DFT results

At the transition-state theory on optB88-vdW//r2SCAN+rVV10 (no better than guessing on published processes) level, the initial uptake of HfCl4 after the inhibitor iodoethane (100 Pa; a layer with a one-molecule gap in each cell wherever it stays) on pair of bare Ru(0001) and, as its reference, amorphous HfO2 with 6.7 OH/nm² (under 10 Pa of precursor) (remark: r2SCAN+rVV10 missed its lab check on sticking probabilities; first steps on ideal surfaces, not a film's selectivity; one patch of a glass that a learned potential made; this approach missed its lab check on selectivity; uptake on HfO2 may be too high; uptake on Ru(0001) may be too high) shows a log10[uptake rate on Ru(0001) / uptake rate on HfO2] at 150 °C of 0.0 and a log10[uptake rate on Ru(0001) / uptake rate on HfO2] at 250 °C of 0.0.